First-principles data

NaAlTe<sub>2</sub> (I-42d), wavelength: 1550 by crystal optics for second-harmonic generation (r2SCAN's bands, shifted to HSE06's gap) => 1550 nm birefringence 0.003
NaVN<sub>2</sub> (I-42d), wavelength: 1550 by crystal optics for second-harmonic generation (r2SCAN's bands, shifted to HSE06's gap) => 1550 nm birefringence 0.218, shortest phase-matched second-harmonic wavelength 705 nm
KBOS (P-6), wavelength: 1550 by crystal optics for second-harmonic generation (r2SCAN's bands, shifted to HSE06's gap) => 1550 nm birefringence 0.086, shortest phase-matched second-harmonic wavelength 316 nm
Zn<sub>2</sub>PCl (Pna2<sub>1</sub>), wavelength: 1550 by crystal optics for second-harmonic generation (r2SCAN's bands, shifted to HSE06's gap) => 1550 nm birefringence 0.022, shortest phase-matched second-harmonic wavelength 1174 nm